Computed values

Cu6 Ga1 Ge1 (P$\bar{6}$m2)
functional: DFT (PBEsol)
volume per atom: 12 Å3/atom

Ca2 Rh3 (Immm)
functional: hybrid DFT (HSE06)
calculated E$_g$: 0.0 eV